Formula, Symmetry, Case, Method, Remark, Net moment [μB per atom]
KRb3Ni2O4, Amm2, -1.2% biaxial strain in the (001) plane, GGA-PBE, -, 0.40
Al2Rh4GdGe4, #121, -, PBE+U, -, 0.00
MoV2N3, #71, on the lattice of Ti2MoN3, GGA-PBE, -, 0.24
Ni9PtFe2, #123, -, GGA-PBEsol, -, 0.95
Ni3V2P2O14, #2, -, r²SCAN, -, 0.19
RuTiBa2O6, #123, at 2 GPa, GGA-PBE, doubtful, 0.07
CrTiHfN3, P3m1, -, GGA-PBEsol, -, 0.33
cobaltous fluoride (CoF2), #136, -1.2% biaxial strain in the (001) plane, r²SCAN, -, 0.00